First-principles data

Calculations on NiCo2Si2 (Pmma) with GGA-PBEsol yield a density of states within about 0.4 eV of the Fermi energy of 0.619 states/eV per atom. With LAK, we obtain for P_Se in Ni3InSnSe2 (R-3m) (sublattice concentration 1/8) (remark: doubtful: it includes the strain energy of another functional's geometry) a substitution energy of 0.03 eV. Calculations on a neutral H interstitial in Mg3MnN3 (P-3) (42-atom cell) with GGA-PBEsol yield a largest host-atom relaxation distance of 0.079 Å. With PET-OMAD-S (machine-learned potential), we obtain for neutral V_Al (site 1 of 5) in Mo2NiAl9 (P1) (36-atom supercell, referenced to the pure elements) a defect formation enthalpy ΔHf of 1.39 eV.